{"compound": "monoclinic Ru3CoNi2 intermetallic", "space_group": "Cm", "system": "(010) facet, film 6.5 angstroms in thickness", "method": "r2SCAN meta-GGA", "remark": "doubtful: it includes the strain energy of another functional's geometry", "surface energy σ [J m⁻²]": 2.61}
{"compound": "TiS3", "space_group": "P21/m", "system": "Pt substituting for Ti, 1 in 8", "method": "rVV10", "a-axis length [angstrom]": 4.995, "lattice constant b [angstrom]": 3.505, "unit-cell parameter c [angstrom]": 8.967, "average bond length at the dopant site (8 nearest neighbors) [angstrom]": 2.702, "volumetric strain based on volume per atom [%]": 2.440}